Calculated properties

Formula; Space group; Case; Method; Result
tetragonal V4MoIr5; P4/mmm, no. 123; -; r2SCAN; "ρλ along the worst axis 12.6 ×10⁻¹⁶ Ω m²; spin polarisation of the current 6 %"
monoclinic KCrP2Se5S2; C2, no. 5; -; r2SCAN+rVV10; calculated smallest direct gap 1.87 eV
awaruite (FeNi3); -; -; r2SCAN; "interband imaginary permittivity ε″ at 3 eV 16; interband imaginary permittivity ε″ at 5 eV 4.6"
rhombohedral CaSnSe3; R-3, no. 148; 119Sn Mössbauer resonance; r2SCAN+rVV10; "δIS (Sn, rel. to CaSnO3 or SnO2) 1.37 mm/s; Mössbauer quadrupole splitting of tin -0.01 mm/s; Vzz(Sn) 0.09 ×10²¹ V/m²; asymmetry parameter η of the Sn EFG tensor 0.00"
cubic PuSb; Fm-3m, no. 225; -; r2SCAN+rVV10; calculated band gap including spin-orbit coupling 0.00 eV
orthorhombic Sc3As2Se; Immm, no. 71; -; r2SCAN; "unscreened Drude plasma frequency ħω_p 4.12 eV; lowest bare plasma energy over all polarisations 4.00 eV; lowest bulk plasmon energy 1.11 eV; transparency bandwidth above the plasmon resonance 0.00 eV; solar absorptance of an opaque sample 61 %; visible transmittance T_vis at a film thickness of 10 nm 44 %"
monoclinic RbKNaCl3; P2_1/m, no. 11; -; r2SCAN+rVV10; "average Bader volume of Rb 28.1 Å^3; average Bader volume of K 21.3 Å^3; average Bader volume of Na 9.8 Å^3; average Bader volume of Cl 37.6 Å^3"
SrY2PdO6; P21/c; -; r2SCAN; "minimum Pd–O interatomic distance 1.98 Å; minimum Y–O interatomic distance 2.23 Å; minimum Sr–O interatomic distance 2.31 Å"
rhombohedral K3U4O12; R-3m, no. 166; -; r2SCAN+U; "convex hull distance ΔE_hull 23 meV atom⁻¹; calculated density 6.72 g/cm3"
KP4N7; Pmn21; -; r2SCAN shifted to the HSE06 gap; "static refractive index n(0) 1.94; high-frequency dielectric constant 3.78; refractive index at a wavelength of 589 nm 1.97; birefringence in the long-wavelength limit 0.040; birefringence (λ = 589 nm) 0.043; Abbe value 47"
tetragonal WPd9Cu2; P4/mmm, no. 123; -; r2SCAN; "hyperbolic spectral bandwidth Δ(ħω) 0.00 eV; average imaginary part of the interband relative permittivity (800–2500 nm) 63"
tetragonal LaNiRhAs2; P4/nmm, no. 129; -; r2SCAN; hydrostatic bulk modulus 133 GPa
MgHfWO6; P42nm; -; r2SCAN; "hole effective mass mh* in the (001) plane 1.9 m_e; hole mass parallel to the c-axis 2.5 m_e"
PuBr3-type AmBr3; -; -; r2SCAN+rVV10; "volume magnetization μ0M 0.59 T; degree of spin polarisation at the Fermi energy 100 %"
cubic Y4PdAl; F-43m, no. 216; -; r2SCAN; net magnetization 0.00 μB/atom
rhombohedral La2Co3Ni; R-3m, no. 166; -; r2SCAN; "G-modulus 31.2 GPa; E 83.7 GPa; transverse contraction ratio 0.34; calculated density 8.45 g/cm3; hydrostatic bulk modulus 84.6 GPa; universal anisotropy index (5G_V/GR + KV/KR − 6) 0.53"